First-principles data

With HSE06, we obtain for the oxygen vacancy with added hydrogen near the interface between HfO2 and (001) silicon (0.3 Å into the amorphous HfO2 from interface 1, the upper (001) face of Si against HfO2) (remark: one site in one model; the passivant doesn't stay bonded at the defect; the defect moves or rebonds away from this site; this method missed its lab check) an isotropic Si-29 hyperfine coupling of the atom with the most spin (charge state +2) of -206.3 MHz.
Calculations on a silicon vacancy near the interface between SiO2 and Si0.75Ge0.25(110) strained to the Si lattice (4.5 Å deep in Si0.75Ge0.25 from interface 2, site coordinated by 1 Ge and 3 Si) with HSE06 (remark: one site in one model; this method missed its lab check) yield an isotropic Si-29 hyperfine coupling of the atom with the most spin (charge state -1) of -389.1 MHz.